Within PBEsol+U, tetragonal Ni1 Si1 Sm1 [I41md] is found to have a calculated band gap of 0.00 eV. Within HSE, rhombohedral Co1 In1 S2 [R-3m] is found to have a calculated band gap of 0.00 eV. Within HSE, tetragonal Bi1 N1 Ni1 O1 [P4/nmm] (at p = 3 GPa) is found to have a calculated band gap of 0.00 eV. Within HSE, trigonal Be1 Pb1 Se4 Zn2 [P3m1] is found to have a calculated band gap of 1.02 eV. triclinic C4H6N2S4 [P-1] (at p = 1 GPa) was studied in HSE06+D3, where its calculated band gap equals 1.84 eV. Within PBEsol+DMFT, cubic Cu1 Ru1 Sc1 Sn1 [F-43m] (lattice parameters set to ScCoCuSn values) is found to have a calculated band gap of 0.00 eV. Within r²SCAN, tetragonal O4 V2 Zn1 [I41/amd] is found to have a calculated band gap of 0.00 eV. Al5Zn [Pmma] was studied in HSE12s, where its calculated band gap equals 0.00 eV. GeSi5 [P2/c] (+1% biaxial strain in the (001) plane) was studied in TPSSh, where its calculated band gap equals 0.91 eV. Within TASK, Xe [P63/mmc] (-1.2% biaxial strain in the (0001) plane) is found to have a calculated band gap of 10.02 eV. Experimentally, unstrained Xe (fcc, Fm-3m) has a band gap of 9.3 eV. monoclinic Hf1 S3 Se3 Zr2 [Cm] (+0.8% equibiaxial strain in (001)) was studied in r²SCAN+D3(BJ), where its calculated band gap equals 1.02 eV. Within HSE, orthorhombic vanadium monotelluride (VTe) [Cmcm] (+1% equibiaxial strain in (001)) is found to have a calculated band gap of 0.28 eV. orthorhombic Ag1 P1 Rb2 [Cmcm] was studied in MS-PBEl, where its calculated band gap equals 1.45 eV. Within HSE, orthorhombic carbon diselenide (CSe2) [Cmce] (at p = 4.5 GPa) is found to have a calculated band gap of 1.59 eV. rhombohedral Mg5 S1 Se1 Te3 [R3m] (-2.4% uniaxial strain parallel to [1-100]) was studied in HSE, where its calculated band gap equals 2.39 eV. Within HSE, low quartz (silicon dioxide) is found to have a calculated band gap of 7.78 eV. As measured, it has a band gap of 9.0 eV (quartz, approximate).